Simulation summary

When the point defect In_Au in SnAu2Mg in P4/mmm (1 of 16 replaced) is calculated with DFT-PBEsol, the N(E) within ~0.4 eV of EF is 0.350 states/eV per atom.
When the (110) surface plane of AuV2S4 in Imm2 (d_slab = 9.2 Å) is calculated with DFT-HSE06, the N(E) within ~0.2 eV of EF is 0.142 states/eV per atom.